[PBEsol on HSE06 geometries] α-aluminium oxide, defect pair of calcium at the aluminum position and a copper interstitial (Ca_Al–Cu_i), charge -1, spin 1/2, about C3 symmetry, nucleus: Al with 3 O at 1.78 Å and 1 Cu at 2.14 Å, with the most spin (remark: this charge is never the stable one): ²⁷Al nuclear quadrupole coupling constant (NQCC) = -9.84 MHz, integrated spin magnetization in the atom's Voronoi volume = 0.211 electrons
[HSE] aluminium nitride, defect pair of silicon at the aluminum position and a nitrogen self-interstitial (Si_Al–N_i), charge +1, spin 1/2, about Cs symmetry, nucleus: Al with 4 N at 1.87 to 1.88 Å, 3.7 Å from the atom with the most spin, mean of 2 alike: ²⁷Al nuclear quadrupole coupling constant (NQCC) = 2.56 MHz, asymmetry of the EFG tensor = 0.64, integrated spin magnetization in the atom's Voronoi volume = 0.001 electrons, site-projected net spin of p character (PAW sphere) = 0.001 electrons